First-principles data

Calculations on Cl incorporated on the Se sublattice (ClSe) in Zn3S2Se (P3m1, #156) (1 out of 4) with PET-OMat-S (machine-learned potential) yield an energy of substitution of 0.5 eV.
With r2SCAN, we obtain for Ga substituting for Si (site 4 of 7) in SnGe2Si7 (Imm2) (1 in 35) an a of 3.939 Å, a lattice parameter b of 3.959 Å, a c-axis length of 28.16 Å, a doped-site bond distance d_avg, averaged over the 4 nearest neighbours of 2.410 Å and a volume change per atom of 0.282 %.
With PET-OMat-S (machine-learned potential), we obtain for Co3Ga2Al (P4/mmm, #123) (remark: without LO-TO splitting) a highest Γ-point phonon frequency of 348 cm-1.
Calculations on S incorporated on the O sublattice (SO) in BaRhSbO6 (P312, #149) (16.7% S substitution) with r2SCAN+rVV10 yield a net spin magnetic moment per cell of 2 Bohr magnetons and a largest atomic spin magnetic moment of 0.983 Bohr magnetons.
Calculations on Cd incorporated on the Na sublattice (CdNa) in sodium hexatitanate (C2/m, #12) (1 out of 4) with SevenNet-l3i5 (machine-learned potential) yield an energy of substitution of 2.6 eV.
With PET-OMAD-S (machine-learned potential), we obtain for a neutral Mo monovacancy (VMo) in ZrWMo2S8 (P-6m2, #187) (36 atoms per supercell, pure elements as reference) (remark: doubtful: it includes the strain energy of another functional's geometry) an E_form of 6.4 eV.
With PBEsol, we obtain for a (110) film of CrRh4 (about 13 Å thick ({210} on the underlying cubic axes), with Ir for the outermost Rh) a mean nearest-neighbour distance of 2.543 Å, a distance between the outermost atomic planes of 11.32 Å and a minimum distance d_min from a substitution site to any atom in the rest of the slab of 2.449 Å.
With r2SCAN, we obtain for Li substituting for Pd (site 1 of 3) in PtPd5Ag4 (P4/mmm) (1 in 20) (remark: doubtful: a missing or small moment may come from starting with too little spin, or none) a density of states within about 0.4 eV of the Fermi energy of 0.709 states/eV per atom.
With r2SCAN+rVV10, we obtain for Pb incorporated on the As sublattice (PbAs) in SrPd2SnAs (Cmme, #67) (1 out of 6) an energy of substitution of 0.8 eV.
Calculations on BaNbO3 (P63/mmc) with HSE06 yield a calculated widest band gap in the vicinity of the Fermi level of 1.507 eV and a calculated E_LUMO − E_HOMO of 0.860 eV.
With r2SCAN+rVV10, we obtain for the (100) surface of La2AuCu (Pmn21) (9.3 Å film) a work function Φ of 3.2 eV.
With r2SCAN+D3(BJ), we obtain for the (100) surface of Sr2HgAsSb (Cmc21) (6.9 Å film) a surface energy of 0.8 J/m2.
With revTPSS, we obtain for Ta13Nb3 (Amm2, #38) a density of states within about 0.4 eV of the Fermi energy of 1.312 states/eV per atom.
With BEEF-vdW, we obtain for Ga substituting for Ge (site 2 of 2) in SnGe2SiSe8 (P2) (1 in 8) (remark: doubtful: the moment doesn't fit the electron count, so bands are partly filled on this k-mesh) a net spin magnetic moment per cell of 0.758 Bohr magnetons and a largest atomic spin magnetic moment of 0.083 Bohr magnetons.
With optPBE-vdW, we obtain for the (110) surface of NbFeIrAl (F-43m) (4.3 Å film) (remark: doubtful) a work function Φ of 4.6 eV.
Calculations on a neutral W vacancy in W4Cr5 (I4/mmm) (27-atom cell, Cr-rich) with PBEsol yield an E_form of 3.4 eV.